Computed values

Mn2CrHf2N5 [P21/m, monoclinic] | r2SCAN+rVV10 | crystal density: 9.01 g/cm^3 | energy relative to the most stable decomposition products: 52 meV atom⁻¹ | E_coh per atom: 6.06 eV atom⁻¹